| crystal | system | theory | remark | result |
|---|---|---|---|---|
| O-covered Mo(110) (0.50 ML, threefold sites, 2×1) | C atom (in C9H17N2Zr; bonded to 3 H and N; one of 4 alike) of reacted ZrCp(NMe2)3 (split into C9H17N2Zr (on Mo and O) and C2H6N (on Mo)), coverage 0.89 per nm² | r2SCAN on r2SCAN+rVV10 geometries | other products may be lower | Bader charge on C in the ground state 0.31 e; net Bader charge of the core-ionized carbon atom, core-hole charge included -0.78 e; Bader electrons gained by the adsorbate upon core-hole creation (overestimates the charge transfer) 0.47; max–min spread in initial-state C 1s chemical shifts among like atoms 0.26 eV |
| S⁺ fragment ion production via e⁻ + MoSF₃ → MoF₃ + S⁺ + 2e⁻ in the gas phase | - | r2SCAN-D4//ωB97X-D3(BJ) | not checked against measurements | reaction threshold energy from thermochemistry at 0 K 14.58 eV |